Calculated properties

| compound | space group | case | method | remark | result |
|---|---|---|---|---|---|
| anatase TiO2 | I41/amd | Cu on Ti's site, charge 0, spin 3/2, about C2v symmetry, nucleus: Ti with 6 O at 1.81 to 2.10 Å, 3.15 Å from the atom with the most spin, mean of 2 alike | PBEsol on HSE06 geometries | hardly checked against measurements for such a metal; a lower, rearranged state exists | ⁴⁷Ti isotropic hyperfine coupling constant 1.32 MHz; ⁴⁷Ti anisotropic hyperfine coupling b (A∥ = a + 2b) -0.12 MHz |
| beta-silicon nitride | P63/m, hexagonal | Ti_i defect, charge +1, spin 3/2, about S6 symmetry, nucleus: Ti with 6 N at 2.43 Å, part of the defect and with the most spin | r2SCAN on HSE06 geometries | transition-metal guests' couplings missed their lab check; much of the isotropic part may be the PAW potential's error; the orbital term is left out, and may be large; in a test radical the isotropic part was over 25% off the all-electron value | ⁴⁷Ti isotropic hyperfine coupling constant -17.5 MHz |
| monoclinic hafnium oxide | P21/c, monoclinic | Ti_Hf-Vac_O complex, charge +1, spin 1/2, on the O site with 3 Hf at a mean 2.08 Å, about C1 symmetry, nucleus: Ti with 6 O at 1.96 to 2.28 Å, part of the defect and with the most spin | HSE06 | transition-metal guests' couplings missed their lab check; much of the isotropic part may be the PAW potential's error; the orbital term is left out, and may be large | ⁴⁷Ti isotropic hyperfine coupling constant 25.9 MHz |